Calculated properties

Crystal; Symmetry; Method; Heat of formation [eV/atom]
ThNI; P4/nmm; r²SCAN+rVV10; -2.1
Ni4Al; P4/mmm; r²SCAN+rVV10; -0.3
NbPO4; C2/c, #15; DFT-r2SCAN; -2.3
Al2SbP; P-4m2; DFT-HSE06; -0.4